The reaction Mo(cht)(CO)2* + H2 → Mo(cht)(CO)2(H2) (which leaves the surface) on amorphous HfO2 with 6.7 OH/nm² after Mo(cht)(CO)3 → Mo(cht)(CO)2* + CO (cell footprint 1.19 nm², gas pressure set to 10 Pa) was studied in transition-state theory on ωB97M-V//r2SCAN+rVV10 (remark: not checked against measurements; a higher saddle may lie on the way; one patch of a glass that a learned potential made; the precursor's own reaction is doubtful; the reference surface relaxed to a lower form; the surface rearranged as it relaxed), where its Arrhenius activation energy of the reaction from the adsorbed state (250 °C) equals 0.75 eV, its log10 of the rate constant of the reaction from the adsorbed state in s⁻¹ (250 °C) equals 4.4, its log10 of the reverse rate constant in s⁻¹ (250 °C) equals 7.3 and its log10 of the reaction probability per collision (250 °C) equals -8.7.